Within HSE06 hybrid DFT, monoclinic Br5Cs2Rb2Tl in C2 is found to have a theoretical bandgap energy of 4.77 eV.
orthorhombic CuIr2Y2 in Immm was studied in PET-OMat-S (machine-learned potential), where its lowest zone-center optical phonon frequency (negative if imaginary) equals 90.27 1/cm.